PBE+D4 run on BSb (F-43m) finished: highest zone-centre vibration of the computed cell = 636.9 cm⁻¹
AM05 run on SnPb3Se4 (#221) finished: highest zone-centre vibration of the computed cell = 91.87 cm⁻¹
SevenNet-l3i5 (machine-learned potential) run on HfTiNbVO8 (#8) finished: highest zone-centre vibration of the computed cell = 765.8 cm⁻¹, energy of mixing from HfTiV2O8 and HfTiNb2O8 in the Cm structure = -82.12 meV/atom
SevenNet-0 (machine-learned potential) run on AlSb finished: highest zone-centre vibration of the computed cell = 304.4 cm⁻¹
PBEsol run on CuAu-ordered Al0.5Ga0.5As (#115) finished: highest zone-centre vibration of the computed cell = 367.9 cm⁻¹, energy of mixing from GaAs and AlAs in the F-43m structure = 4.309 meV/atom
SevenNet-0 (machine-learned potential) run on LaYH6O6 (#174) finished: highest zone-centre vibration of the computed cell = 3707 cm⁻¹
PBEsol run on ordered Al0.75Ga0.25As (#215) finished: highest zone-centre vibration of the computed cell = 371.6 cm⁻¹, energy of mixing from GaAs and AlAs in the F-43m structure = 3.185 meV/atom
SevenNet-0+D3(BJ) (machine-learned potential) run on BiAsF10 (#83) finished: highest zone-centre vibration of the computed cell = 780.1 cm⁻¹
PBE run on ordered BeSe0.75S0.25 (#215) finished: highest zone-centre vibration of the computed cell = 614.2 cm⁻¹, energy of mixing from BeSe and BeS in the F-43m structure = 11.25 meV/atom
PBEsol run on HfZrGeSi3N8 (#6) finished: highest zone-centre vibration of the computed cell = 987.0 cm⁻¹
PET-OMAD-S+D3(BJ) (machine-learned potential) run on Cd3Se2S (Cc) finished: highest zone-centre vibration of the computed cell = 285.7 cm⁻¹, energy of mixing from CdSe and CdS in the F-43m structure = 1.983 meV/atom
PBE+D3 run on TeSe (#5) finished: highest zone-centre vibration of the computed cell = 177.2 cm⁻¹
MACE-MPA-0 (machine-learned potential) run on BaSrH3NO6 (P-6) finished: highest zone-centre vibration of the computed cell = 3651 cm⁻¹
PBE run on In5GaP3As3 (#157) finished: highest zone-centre vibration of the computed cell = 309.8 cm⁻¹, energy of mixing from In2PAs and Ga2PAs in the P3m1 structure = 12.54 meV/atom
r2SCAN run on zinc-blende InN finished: highest zone-centre vibration of the computed cell = 573.9 cm⁻¹
LAK run on ordered Sn0.5Si0.5C (#115) finished: highest zone-centre vibration of the computed cell = 740.3 cm⁻¹, energy of mixing from SiC and SnC in the F-43m structure = 139.5 meV/atom
GFN1-xTB (tight binding) run on InAl4GaAs6 (P3m1) finished: highest zone-centre vibration of the computed cell = 369.5 cm⁻¹, energy of mixing from InGa5As6 and InAl5As6 in the P3m1 structure = -22.47 meV/atom
PBE+D3(BJ) run on SrCa2PbO (#123) finished: highest zone-centre vibration of the computed cell = 312.4 cm⁻¹
PBE run on Sr2TiSnO6 (Fm-3m) finished: highest zone-centre vibration of the computed cell = 789.0 cm⁻¹
r2SCAN run on MgGeP2 (#122) finished: highest zone-centre vibration of the computed cell = 390.3 cm⁻¹
SevenNet-0+D3(BJ) (machine-learned potential) run on SrPbHfTiO6 (#82) finished: highest zone-centre vibration of the computed cell = 803.5 cm⁻¹
MACE-MPA-0 (machine-learned potential) run on In2Al2S5O (#5) finished: highest zone-centre vibration of the computed cell = 383.9 cm⁻¹, energy of mixing from InAlO3 and InAlS3 in the R32 structure = 82.38 meV/atom
PBEsol run on ordered PbSe0.25S0.75 (#221) finished: highest zone-centre vibration of the computed cell = 113.3 cm⁻¹, energy of mixing from PbS and PbSe in the Fm-3m structure = 10.30 meV/atom
r2SCAN run on ZrGe2Si3O12 (#1) finished: highest zone-centre vibration of the computed cell = 1124 cm⁻¹
PBE run on Au2AlGa3 (Pn-3m) finished: highest zone-centre vibration of the computed cell = 222.6 cm⁻¹, energy of mixing from AuGa2 and AuAl2 in the Fm-3m structure = 20.28 meV/atom
SevenNet-0 (machine-learned potential) run on Pt6SiGe2 (#174) finished: highest zone-centre vibration of the computed cell = 363.4 cm⁻¹
PET-MAD-S 1.6 (machine-learned potential) run on W2CrMoO12 (#25) finished: highest zone-centre vibration of the computed cell = 1038 cm⁻¹
PET-MAD-S 1.6 (machine-learned potential) run on La3Ag2Au2Sn4 (#44) finished: highest zone-centre vibration of the computed cell = 172.3 cm⁻¹, energy of mixing from La3Ag4Sn4 and La3Au4Sn4 in the C2/m structure = 0.028 meV/atom
PBEsol run on geikielite (MgTiO3) finished: highest zone-centre vibration of the computed cell = 702.4 cm⁻¹
PBEsol run on Al3BP4 (P-43m) finished: highest zone-centre vibration of the computed cell = 581.2 cm⁻¹, energy of mixing from BP and AlP in the F-43m structure = 159.1 meV/atom
PBEsol run on LaLuO3 (#74) finished: highest zone-centre vibration of the computed cell = 656.5 cm⁻¹, hole mass (harmonic mean over directions) = 0.952 m_e
PBEsol run on chalcopyrite AgGaSe2 finished: highest zone-centre vibration of the computed cell = 242.8 cm⁻¹